r2SCAN run on hafnium monosilicide [Fm-3m, no. 225] finished: lattice constant a = 5.341 Å, density = 9.005 g/cm³, mean distance to the nearest neighbour = 2.671 Å, mean distance from Si to its 6 nearest neighbours = 2.671 Å; vs experiment: HfSi (FeB type, Pnma): density = 10.27 g/cm³
HSE12s run on L12 Pt3Mn, Fe-for-Mn substitution, 1/8 substitution (remark: doubtful) finished: density of states within about 0.4 eV of the Fermi level = 0.409 states/eV per atom